Calculated properties

- Ca3In2O6 (I4/mmm), at 12 GPa: PET-MAD-S 1.6 (machine-learned potential) volume 13.3 Å³/atom
- SnReS4 (No. 10), lattice fixed to that of SnReSe4: optB88-vdW density of states within about 0.2 eV of the Fermi level 0.599 states/eV per atom, spin polarisation near the Fermi level 38.23 %, largest spin moment on one atom 0.771 μB